Computed values

crystal & symmetry & system & theory & work function [eV] & measured \\
\hline
lanthanum rhodium carbide (La$_3$RhC$_4$) & Immm & (103)-oriented surface & r2SCAN+rVV10 & 2.4 & - \\
rhodium iridium phosphide (RhIrP) & P4$_2$/mmc & (112)-oriented surface & DFT (r2SCAN) & 5.0 & - \\
zirconium ruthenium oxide (Zr$_6$RuO) & P$\bar{1}$ & (010)-oriented surface & DFT (r2SCAN) & 3.3 & - \\
Au2 Si2 Sm1 (112) & I4/mmm & - & DFT (r2SCAN) & 4.5 & - \\
ScNi & Pm-3m & (221) surface, no spin & DFT (r2SCAN) & 3.4 & - \\
molybdenum silicide (MoSi$_2$) & Pnma & (102)-oriented surface & DFT (r2SCAN) & 4.5 & MoSi2 (I4/mmm): work function 4.73 eV \\
MgAl3 & Pm-3m & (221) surface & DFT (r2SCAN) & 3.9 & - \\
Pd6Hg2B & Fm-3m & (110) surface & DFT (r2SCAN) & 4.4 & - \\
Mg$_4$Ge$_2$Te$_3$ & P6$_3$/mmc & (11$\bar{2}$1)-oriented surface & r2SCAN+rVV10 & 4.5 & - \\
manganese iridium boride (MnIrB) & Cmcm & (170)-oriented surface & DFT (r2SCAN) & 4.6 & - \\
tantalum vanadium carbide (TaVC$_2$) & I4$_1$/amd & (001)-oriented surface & DFT (r2SCAN) & 3.9 & - \\
PtSbAs & Pnma & (112)-oriented surface & DFT (LDA) & 4.9 & - \\
intermetallic Nb$_4$CoGa & P4/mcc & (332)-oriented surface, nonmagnetic calculation & DFT (r2SCAN) & 4.3 & - \\
intermetallic TaPd$_2$ & I4/mmm & (103)-oriented surface & DFT (r2SCAN) & 4.7 & - \\
chromium zirconium nitride (Cr$_4$ZrN$_5$) & I4/m & (310)-oriented surface & DFT (r2SCAN) & 3.4 & - \\
Ba2CuP2 & C2/m & (20-1) surface & r2SCAN+rVV10 & 2.2 & - \\
Zr2TaGa & Fm-3m & (111) surface & DFT (r2SCAN) & 3.6 & - \\
aluminum titanium nitride (AlTi$_4$N$_4$) & P6$_3$/mmc & (10$\bar{1}$0)-oriented surface & DFT (r2SCAN) & 3.9 & - \\
cesium lanthanum tin telluride (CsLa$_3$SnTe$_3$) & P2/m & (11$\bar{3}$)-oriented surface & r2SCAN+rVV10 & 3.4 & - \\
ruthenium iridium telluride (RuIrTe$_4$) & P2$_1$/c & (10$\bar{1}$)-oriented surface & r2SCAN+rVV10 & 4.8 & - \\
manganese cobalt arsenide (MnCoAs$_2$) & P$\bar{3}$m1 & (02$\bar{2}$1)-oriented surface & DFT (r2SCAN) & 4.9 & - \\
intermetallic Nb$_5$WOs$_2$ & R$\bar{3}$m & (0001)-oriented surface & DFT (r2SCAN) & 3.4 & - \\
Ca2Cu2Ga & Immm & (001) surface & DFT (r2SCAN) & 2.1 & - \\
scandium zirconium germanide (Sc$_2$ZrGe$_3$) & Pnma & (010)-oriented surface & DFT (r2SCAN) & 3.6 & - \\
intermetallic Ru$_2$VIn & Fm$\bar{3}$m & (311)-oriented surface & r2SCAN+rVV10 & 4.2 & - \\
Rh2In3 & I4/mmm & (001) surface & r2SCAN+rVV10 & 3.4 & - \\
intermetallic Pd$_5$Tl$_3$ & Cmcm & (110)-oriented surface & DFT (r2SCAN) & 4.3 & - \\
titanium tantalum silicide (TiTa$_3$Si$_2$) & Cmmm & (131)-oriented surface & DFT (r2SCAN) & 4.4 & - \\
intermetallic NiPd$_4$ & I4/m & (310)-oriented surface & DFT (r2SCAN) & 4.9 & - \\
Re1 Si4 V1 (210) & P2$_1$/m & - & DFT (r2SCAN) & 4.6 & - \\
tantalum beryllium silicide (Ta$_3$Be$_2$Si) & Cmcm & (130)-oriented surface & DFT (r2SCAN) & 4.6 & - \\
TaNi$_5$PoSe & Cmcm & (010)-oriented surface, nonmagnetic calculation & r2SCAN+rVV10 & 4.1 & - \\